Calculated properties

Aluminum-site antimony in B3 AlP (in the q = +2 charge state) was studied in r2SCAN, where its Sb-P bond length (4 nearest P atoms) equals 2.51 Å and its force constant k of the Sb–P stretch (4 nearest P atoms) equals 7.0 eV/Å².